First-principles data

Task: estimate the r2SCAN-D4//ωB97X-D3(BJ) result for electron-impact ion-pair formation from gas-phase RuO3F2 giving RuO3F⁺ and F⁻ (remark: not checked against measurements; the double hybrid and the other functionals disagree).
Answer: 0 K thermochemical threshold energy 9.08 eV

Q: What does r2SCAN with half a core hole give for an O atom (neighbours Ga at 1.82 Å (which has 3 O), Ga at 1.89 Å (4 O), In at 2.22 Å (5 O); 2.98 Å from the defect) at an O vacancy (charge +2; the missing O was bonded to 1 Ga and 2 Zn; nearest metals Ga at 2.5 Å, Zn at 2.8 Å, Zn at 2.9 Å, In at 3.0 Å and Ga at 3.7 Å) in amorphous InGaZnO4 of low density (4.75 g/cm³) (remark: such values missed their lab check; a learned potential made the glass)?
A: The chemical shift of the O K absorption edge onset vs. the same atom with the defect absent is -0.47 eV and the E_centroid(with defect) − E_centroid(without defect) for the same atom's O K-edge absorption is 0.02 eV.

Task: estimate the r2SCAN-D4/SMD//B3LYP-D4 with 12 explicit outer waters result for [Ru(C2O4)(H2O)4]^+ + C2O4^2- = [Ru(C2O4)2(H2O)2]^- + 2 H2O (aqueous) (ligand, in any protonation state: oxalate) (remark: the same calculation in ωB97M-V/SMD missed its lab check; the method's mean absolute error on like measurements is 1.9 log units).
Answer: log₁₀ K_bind (25 °C) 7.2

Q: What does LAK ΔSCF on r2SCAN geometries give for a metal with a share of the trapped electrons at interstitial H (charge -1; with two electrons trapped on metals) in a-In–Ga–Zn–O with cation ratio In:Ga:Zn = 1:2:1 (remark: not checked against measurements; a learned potential made the glass; some sites may ionize in a larger cell; most sites include a lasting rearrangement of the glass; most sites are probably less stable than at charge +1)?
A: The intersite spread in the chemical shift of the Ga 2p photoelectron binding energy (1σ, restricted to the 8 sites where that atom is Ga) is 0.33 eV and the intersite spread in the chemical shift of the In 3d photoelectron binding energy (1σ, restricted to the 14 sites where that atom is In) is 0.31 eV.

Task: estimate the r2SCAN+rVV10 result for P_1 on monolayer MoS2.
Answer: distance to the closest S atom at the energetically most favorable site 2.01 Å, Δz from the clean surface's topmost atom, at the most stable binding site 2.00 Å, net atomic charge from Bader analysis at the most stable site 0.39 e and magnitude of the adatom's Hirshfeld magnetic moment (spin only) at the lowest-energy site 0.75 μ_B

Q: What does HSE06 give for an N vacancy with added F near the interface of Al2O3 on GaN(0001) (1.5 Å inside GaN from interface 1, Al2O3/GaN on the (0001) Ga face) (remark: one site in one model; the defect moves or rebonds away from this site; includes a wider rearrangement of the stack; not checked against measurements)?
A: The binding energy (positive if bound) relative to interstitial F 5.1 Å into the GaN (Fermi level at the VBM of GaN) is 2.17 eV, the binding energy (positive if bound) relative to interstitial F 5.1 Å into the GaN (Fermi level at mid-gap of GaN) is 3.54 eV and the binding energy (positive if bound) relative to interstitial F 5.1 Å into the GaN (Fermi level at the CBM of GaN) is 2.34 eV.

Q: What does transition-state theory on rev-vdW-DF2//r2SCAN+rVV10 give for benzenethiol adsorbed on a-SiO2 with a surface OH coverage of 4.1 per nm² (supercell area of 1.45 nm²) (remark: not checked against measurements; one patch of a glass that a learned potential made; the slab has a lower form)?
A: The Arrhenius activation energy for molecular desorption (250 °C) is 0.78 eV, the log10 of the rate constant for non-dissociative desorption in s⁻¹ at 150 °C is 8.1, the log10 of the rate constant for non-dissociative desorption in s⁻¹ at 250 °C is 9.9, the log10 of the rate constant for non-dissociative desorption in s⁻¹ at 350 °C is 11.1 and the log10 of the rate constant for non-dissociative desorption in s⁻¹ at 450 °C is 11.9.

Q: What does r2SCAN give for an O atom (bonded to 1 In and 2 Ga; to 2 Ga without the defect; 3.72 Å from the defect) at an O vacancy (charge +2; the missing O was bonded to 2 In, 1 Ga and 1 Zn; nearest metals Zn at 2.5 Å, In at 2.8 Å, Ga at 2.8 Å, In at 3.3 Å and In at 3.5 Å) in a-In–Ga–Zn–O with cation ratio In:Ga:Zn = 3:2:1 (remark: not checked against measurements; a learned potential made the glass; includes a lasting rearrangement of the glass; without the cell's charged background, about 0.2 eV higher per unit of positive charge; with the core hole its sign may differ)?
A: The ΔE_B(O 1s, initial state) with respect to the pristine-film O average is 0.20 eV and the O 1s binding energy shift in the initial-state approximation, relative to the same atom without the defect is 0.21 eV.

Q: What does rev-vdW-DF2//r2SCAN+rVV10 give for the reaction Cl(g) → Cl(surface) on Ru(0001)-(2×2)-O (0.25 ML, hcp sites) after adsorption of 4.0 Cl/nm² (cell area 1.01 nm²) (remark: r2SCAN+rVV10 missed its lab check; a rebuilt layer, which a real surface needn't reach)?
A: The avg. reaction energy, zero to current coverage is -3.53 eV.

Task: estimate the HSE06 ΔSCF on r2SCAN geometries result for the S_O defect in monoclinic hafnium dioxide (charge 0, on the O site with 3 Hf at 2.04 to 2.14 Å, atom: Hf with 6 O at 2.04 to 2.34 Å and 1 S at 2.37 Å, 2.4 Å from the defect) (remark: such values missed their lab check, which had only other elements; the frozen core may make Hf's shifts 10 to 20% too large).
Answer: Hf 4f core-level shift (CLS) referenced to the ideal bulk crystal -0.27 eV

Q: What does transition-state theory with Eckart tunneling on ωB97M-V//ωB97X-D3(BJ) give for the gas-phase reaction MoH2Cp2 + Si(OH)2(OSiH3)2 → MoH(OSi(OH)(OSiH3)2)Cp2 + H2 (second reactant: a molecular model of a geminal silanol; surface modeled: silica) (remark: not checked against measurements)?
A: The decadic logarithm of the fraction of reactive collisions in the infinite-pressure limit at 100 °C is -27.8, the decadic logarithm of the fraction of reactive collisions in the infinite-pressure limit at 200 °C is -23.4, the decadic logarithm of the fraction of reactive collisions in the infinite-pressure limit at 300 °C is -20.5 and the decadic logarithm of the fraction of reactive collisions in the infinite-pressure limit at 400 °C is -18.4.

Task: estimate the r2SCAN ΔSCF result for B_Ga–Mg_Ga in hexagonal gallium(III) nitride (charge -1, atom: N with 1 B at 1.59 Å, 2 Ga at 1.96 to 1.97 Å and 1 Mg at 2.09 Å, 1.6 Å from the defect) (remark: such values missed their lab check).
Answer: N 1s core-level shift (CLS) referenced to the ideal bulk crystal -0.76 eV, initial-state component of the nitrogen 1s XPS chemical shift, referenced to the defect-free host -0.93 eV and core-hole screening component of the nitrogen 1s XPS chemical shift vs. the defect-free crystal 0.17 eV

Task: estimate the a collision-limit estimate on r2SCAN-D4//PBE0-D3(BJ) with Lindemann falloff result for the gas-phase reaction CH3CH2CH3 → C2H5 + CH3 (remark: not checked against measurements).
Answer: common logarithm of an upper bound to k in s⁻¹ at 300 °C, N2 bath gas at 100 Pa -11.2

Q: What does r2SCAN give for Ca on Pt's site at the intrinsic stacking fault on (111) in Pt (space group Fm-3m)?
A: The QTAIM charge of Ca in the site adjacent to the fault plane is 1.31 e, the d_min(Ca–X) at the site nearest the fault plane, X = any neighboring atom is 2.824 Å, the calcium Bader net charge away from the fault (bulk-like site) is 1.29 e, the d_NN(Ca) far from the fault is 2.807 Å and the relaxation volume Ω_rel in the bulk-like region distant from the fault is 5.3 Å3.

Q: What does PBEsol (partly with r2SCAN force constants) + T-matrix and Boltzmann transport give for the B_i defect in β-silicon nitride (charge state +1, free-carrier scattering neglected, defect concentration 1 × 10²⁰ cm⁻³, directionally averaged) (remark: the same calculation in r2SCAN missed its lab check on dopants that give free carriers; the defect's scattering is probably a little low; this method makes the pure crystal's conductivity far too high; a defect's relative effect may be much too large)?
A: The κ_L reduction at 300 K is 48 %.

Q: What does rev-vdW-DF2 give for c-CH2CH2CH2CH2CH2CH/Co(0001)?
A: The net charge of the adsorbed species by Bader analysis is -0.30 e, the adsorption-induced work function change at a coverage of one adsorbate per 0.85 nm² is -0.92 eV and the highest harmonic vibrational frequency of the adsorbate is 2965 1/cm.